compound & symmetry & case & functional & remark & result \\
\hline
Mg5Au6Ga intermetallic & C2/m & neutral Ga antisite on the Mg site (next to 8 Au, 2 Ga and 4 Mg), simulation box of 24 atoms & PBEsol & doubtful & density of states within about 0.4 eV of the Fermi level 0.329 states/eV per atom \\
ZrNiCuAl & P-3m1 & neutral Zr-on-Cu antisite, 32-atom cell & HISS & - & density of states within about 0.4 eV of the Fermi level 0.382 states/eV per atom \\
TaWMoSi6 & I4mm & neutral Ta-on-W antisite, 36-atom cell & PBEsol & - & density of states within about 0.4 eV of the Fermi level 0.220 states/eV per atom \\
pyrite iridium oxide & - & - & PBEsol & doubtful: the average over energy may be far from the value at the Fermi level itself, and can even change the other way & density of states within about 0.4 eV of the Fermi level 0.614 states/eV per atom \\
Ir2Ni3Cu3Al8 & P4mm & Ag substituting for Cu (next to 8 Al, 1 Cu and 5 Ir), 1 in 6 & HISS & - & density of states within about 0.4 eV of the Fermi level 0.246 states/eV per atom \\
Ca2Ag & I4/mmm & - & r²SCAN & - & density of states within about 0.4 eV of the Fermi level 0.796 states/eV per atom \\
ScPdZn4 & F-43m & - & SG4 & - & density of states within about 0.4 eV of the Fermi level 0.660 states/eV per atom \\
CaLaPt4 & F-43m & - & LDA & - & density of states within about 0.4 eV of the Fermi level 0.593 states/eV per atom \\
Ti3MnRh2 intermetallic & P4/mmm & Mo dopant on a Ti site (14-fold site), on 1 of 12 sublattice sites & HSE06 & - & density of states within about 0.4 eV of the Fermi level 0.494 states/eV per atom \\
SrMg4Y3 & P4/mmm & Cd substituting for Mg, 1 in 16 & optB88-vdW & - & density of states within about 0.4 eV of the Fermi level 1.017 states/eV per atom \\
La2Y2BiSb & Imma & - & r²SCAN & - & density of states within about 0.4 eV of the Fermi level 0.895 states/eV per atom; shear modulus (Hill average) 33.69 GPa; Young's modulus (Hill average) 84.51 GPa; energy of mixing from LaYBi and LaYSb in the P4/nmm structure 2.004 meV/atom; Poisson's ratio (Hill average) 0.254; longitudinal speed of sound in a polycrystal 3.883 km/s \\
Zr4PdAg intermetallic & P4/mmm & neutral Pd monovacancy, simulation box of 24 atoms & r²SCAN+SOC & - & density of states within about 0.4 eV of the Fermi level 0.664 states/eV per atom \\
Sb10Se3 & R-3m & Br dopant on a Se site (6-fold site), on 1 of 12 sublattice sites & LDA & - & density of states within about 0.4 eV of the Fermi level 0.216 states/eV per atom \\
A15 triniobium aluminide & Pm-3n & Mg dopant on an Al site, on 1 of 16 sublattice sites & vdW-DF3-opt1 & - & density of states within about 0.4 eV of the Fermi level 1.246 states/eV per atom \\
ZrTa2 intermetallic & P63/mmc & - & LDA & - & density of states within about 0.4 eV of the Fermi level 1.391 states/eV per atom \\
Hf5Sn3 intermetallic & P63/mcm & - & PBEsol & - & density of states within about 0.4 eV of the Fermi level 0.603 states/eV per atom \\